Computed values

When the reaction NH3(g) → NH2* + H* (dissociative adsorption) at facing atoms of two dimer rows (bare Si and bare Si) on clean Si(001)-2×1 (2.36 nm² cell) is calculated with RPBE//r²SCAN+rVV10 (remark: r2SCAN+rVV10 missed its lab check on barriers; the path was followed in a higher electronic state), the energy barrier relative to the adsorbed reactants is 1.20 eV, the relative energy of the TS (separated reactants = 0) is 0.11 eV and the reverse activation energy is 1.49 eV.
We ran HSE06-D3(BJ)//r²SCAN+rVV10 on the reaction SiH3Me → SiH2Me* + H* (SiH3Me = methylsilane) on amorphous HfO2 with 6.7 OH per nm² (1.19 nm² cell) (remark: r2SCAN+rVV10 missed its lab check on barriers; one patch of a glass that a learned potential made) and found that its activation energy from the adsorbed state is 0.83 eV and its E_TS − E(separated reactants) is 0.10 eV.